We ran rev-vdW-DF2 on r2SCAN+rVV10 geometries on one Ne atom in a-SiC:H with 42 at.% H (modeled as Si₄₀C₄₄H₆₀) (remark: not checked against measurements; the glass is a bond-switching model) and found that its median activation energy of permeability for 5 model cells (peak of the lowest-barrier path across the glass, gas-phase reference) is 1.02 eV and its diffusion energy barrier ΔE_diff (top of the easiest pathway through the glass, with the lowest-energy site as zero), median value for 5 cells is 1.06 eV.

When one He atom in hydrogenated a-SiCN containing 21 atom % H (Si₄₆N₃₂C₂₆H₂₈ supercell) is calculated with r2SCAN+rVV10 (remark: not checked against measurements; the glass is a bond-switching model), the median activation energy of permeability for 5 model cells (peak of the lowest-barrier path across the glass, gas-phase reference) is 0.63 eV, the ZPVE-corrected permeation energy barrier (top of the easiest percolation path through the glass, free gas taken as zero, median over 5 cells) is 0.69 eV, the diffusion energy barrier ΔE_diff (top of the easiest pathway through the glass, with the lowest-energy site as zero), median value for 5 cells is 0.65 eV and the E_top − E_site for diffusion, ZPE included (highest point of the easiest path through the glass above the lowest-energy site, 5-cell median) is 0.68 eV.

When one triplet O2 molecule in amorphous porous organosilicate (SiCOH) with a 2:3 molar ratio of methyl groups to silicon (Si₂₇C₁₈O₄₅H₅₄ structural model) (at the bottleneck of one simulation cell, centered 2.62 Å from the nearest atom of the unperturbed glass, shortest guest–host contact O···H 2.75 Å) is calculated with r2SCAN on r2SCAN+rVV10 geometries (remark: not checked against measurements; the glass is a bond-switching model; the search can miss sites where the gas takes an electron or reacts; a lower path may be missing; the top is approximate, as no saddle converged), the permeation energy barrier ΔE_perm (top of the easiest pathway through the glass, with the free gas as zero) is -0.04 eV and the overall diffusion barrier along the optimal minimum-energy path (MEP) through the glass, referenced to the lowest-energy site is 0.03 eV.

We ran r2SCAN on r2SCAN+rVV10 geometries on one HCl molecule in non-crystalline SiO₂ with 1 mol of OH per 6 mol of Si (simulation cell Si₃₆O₇₅H₆) (at the bottleneck of one simulation cell, within a ring of 10 Si and 10 O, centered 0.68 Å from the nearest atom of the unperturbed glass, shortest contact H···O 1.56 Å) (remark: not checked against measurements; the glass is a bond-switching model; the top is approximate, as no saddle converged) and found that its permeation energy barrier ΔE_perm (top of the easiest pathway through the glass, with the free gas as zero) is 1.94 eV and its overall diffusion barrier along the optimal minimum-energy path (MEP) through the glass, referenced to the lowest-energy site is 2.13 eV.

When one NO molecule in organosilicate glass (SiCOH) with one methyl group to three Si (modelled as Si30C10O55H30) (at one cell's bottleneck, centred 1.66 Å from the nearest atom of the undisturbed glass, closest contact N to H 2.18 Å) is calculated with r2SCAN on r2SCAN+rVV10 geometries (remark: not checked against measurements; the glass is a bond-switching model; the search can miss sites where the gas takes an electron or reacts; the barrier is only a lower bound for its path; the top is approximate, as no saddle converged), the permeation energy barrier ΔE_perm (top of the easiest pathway through the glass, with the free gas as zero) is 0.48 eV and the overall diffusion barrier along the optimal minimum-energy path (MEP) through the glass, referenced to the lowest-energy site is 0.59 eV.

We ran PBE0-D3(BJ) on r2SCAN+rVV10 geometries on one Kr atom in phosphosilicate glass (P/Si molar ratio 0.125, simulated as Si₃₂P₄O₇₄) (at one supercell's bottleneck, ringed by 11 Si, 1 P and 12 O atoms and centred 2.07 Å from the nearest atom of the empty host, with a closest Kr–O contact of 2.65 Å) (remark: not checked against measurements; the glass is a bond-switching model) and found that its permeation energy barrier ΔE_perm (top of the easiest pathway through the glass, with the free gas as zero) is 1.39 eV and its overall diffusion barrier along the optimal minimum-energy path (MEP) through the glass, referenced to the lowest-energy site is 1.71 eV.

When one Ne atom in glassy Nb₂O₅ (at the bottleneck of one simulation cell, within a ring of 5 Nb and 5 O, centered 2.02 Å from the nearest atom of the unperturbed glass, shortest contact Ne···O 2.32 Å) is calculated with r2SCAN+rVV10 (remark: not checked against measurements; a learned potential made the glass; the top is approximate, as no saddle converged), the permeation energy barrier ΔE_perm (top of the easiest pathway through the glass, with the free gas as zero) is 1.02 eV, the overall diffusion barrier along the optimal minimum-energy path (MEP) through the glass, referenced to the lowest-energy site is 1.12 eV and the ZPVE contribution to the permeation energy barrier is 0.04 eV.

When one Xe atom in amorphous SiO2 (at one cell's bottleneck, in a ring of 8 Si and 8 O atoms, centred 2.06 Å from the nearest atom of the undisturbed glass, closest contact Xe to O 2.79 Å) is calculated with PBE0-D3(BJ) on r2SCAN+rVV10 geometries (remark: not checked against measurements; a learned potential made the glass), the permeation energy barrier ΔE_perm (top of the easiest pathway through the glass, with the free gas as zero) is 2.34 eV and the overall diffusion barrier along the optimal minimum-energy path (MEP) through the glass, referenced to the lowest-energy site is 2.66 eV.